DFT results

compound & system & theory & remark & mean nearest-neighbour distance of vanadium [Å] & displacement of the V atom from its ideal lattice site [Å] & magnetic moment per dopant atom [μ_B] & mean bond distance between the atom to be replaced and its first neighbours in the perfect host crystal [Å] \\
\hline
2H-MoSe2 (P63/mmc) with V on 12.5% of the Mo sites (2.0×10²¹ cm⁻³) & bulk layered crystal, periodic array of neutral dopants, at the undoped r2SCAN+rVV10 lattice, site symmetry -6m2 & r²SCAN+rVV10 & not checked against measurements & 2.480 & 0.00 & 0.61 & 2.530 \\